Simulation summary

1. bare Cu(111), tetrakis(dimethylamido)hafnium adsorbed on a full inhibitor layer of ethanol (bound by EtOH → C2H5O* + ½ H2; 4.7 per nm²), 1.48 nm² cell: optB88-vdW//r²SCAN+rVV10 (remark: not checked against measurements) adsorption energy of the intact molecule, negative when bound -0.82 eV